Calculated properties

| compound | space group | system | method | mean IS (vs. metallic Ru) [mm/s] |
|---|---|---|---|---|
| Ga2Ru3Pa | P-3m1, trigonal | ruthenium-99 Mössbauer spectra | r2SCAN | -0.54 |
| Ru5Mg2GeSi2 | P4/mbm, tetragonal | ruthenium-99 Mössbauer spectra | r2SCAN | -0.48 |
| Ir6Ru5Co | Immm, orthorhombic | ruthenium-99 Mössbauer spectra | r2SCAN | -0.11 |
| Al2Ru3Sc | Cmmm, orthorhombic | ruthenium-99 Mössbauer spectra | r2SCAN | -0.33 |
| Ru5Hf2B2Sb | P4/mbm, tetragonal | ruthenium-99 Mössbauer spectra | r2SCAN | -0.32 |
| Ru2Sb3Te | Pm | 99Ru Mössbauer spectrum | r2SCAN | -0.58 |
| Ru5Zr2MgB2 | P4/mbm, tetragonal | ruthenium-99 Mössbauer spectra | r2SCAN | -0.21 |
| Ru3Tb2Ge5 | Ibam, orthorhombic | ruthenium-99 Mössbauer spectra | r2SCAN | -0.44 |
| Hf4Ru5In | P4/mmm | 99Ru Mössbauer spectrum | r2SCAN | -0.23 |
| ZnRu2N6H18Br7 | P21/m, monoclinic | ruthenium-99 Mössbauer spectra | r2SCAN+rVV10 | -0.66 |
| VRu3 | Pmm2 | 99Ru Mössbauer spectrum | r2SCAN | 0.08 |
| Sc3Ru4Sn | R-3m | 99Ru Mössbauer spectrum | r2SCAN | -0.36 |
| PdRu4Ti5 | P4/mmm, tetragonal | ruthenium-99 Mössbauer spectra | r2SCAN | 0.03 |
| RuPS | P21, monoclinic | ruthenium-99 Mössbauer spectra | r2SCAN | -0.30 |
| MnRu6Ga5 | Cmmm | 99Ru Mössbauer spectrum | r2SCAN | -0.51 |
| Ga5Ru6Cr | Immm, orthorhombic | ruthenium-99 Mössbauer spectra | r2SCAN | -0.50 |
| Ru4MnNb3 | Pmmm, orthorhombic | ruthenium-99 Mössbauer spectra | r2SCAN | -0.04 |
| SnRu6Nb5 | Immm, orthorhombic | ruthenium-99 Mössbauer spectra | r2SCAN | -0.11 |
| RhRu3Y2Si4 | P-4m2, tetragonal | ruthenium-99 Mössbauer spectra | r2SCAN | -0.29 |
| AlRu4Sc5 | P4/mmm, tetragonal | ruthenium-99 Mössbauer spectra | r2SCAN | -0.11 |
| AlRu4Nb3 | P4/mmm, tetragonal | ruthenium-99 Mössbauer spectra | r2SCAN | -0.09 |
| LaTa2Ru3 | P4/mmm | 99Ru Mössbauer spectrum | r2SCAN | -0.02 |
| Ru5VNb6 | Cmmm, orthorhombic | ruthenium-99 Mössbauer spectra | r2SCAN | 0.05 |
| Ru4VTi5 | P4/mmm, tetragonal | ruthenium-99 Mössbauer spectra | r2SCAN | 0.03 |
| RuSr3O6 | P1, triclinic | ruthenium-99 Mössbauer spectra | r2SCAN | 0.33 |
| Sc3TiRu4 | P4/mmm | 99Ru Mössbauer spectrum | r2SCAN | -0.08 |
| Ta5CrRu4 | P4/mmm | 99Ru Mössbauer spectrum | r2SCAN | -0.01 |
| Ca2Ru3O8 | C2/m | 99Ru Mössbauer spectrum | r2SCAN | -0.26 |
| Sc2Ru3Ga2 | C2/m | 99Ru Mössbauer spectrum | r2SCAN | -0.31 |
| Ru6NbZr5 | Immm, orthorhombic | ruthenium-99 Mössbauer spectra | r2SCAN | -0.04 |
| ZrTi4Ru5 | P4/mmm | 99Ru Mössbauer spectrum | r2SCAN | 0.01 |
| Ru5FeSc2Si2 | P4/mbm, tetragonal | ruthenium-99 Mössbauer spectra | r2SCAN | -0.28 |